DFT results

| Compound | Symmetry | Functional | εs |
|---|---|---|---|
| TiAg2Rb2Se4 | C222 | GGA-PBEsol | 10.1 |
| ordered Si0.75Ge0.25O2 | P2 | r²SCAN | 11.4 |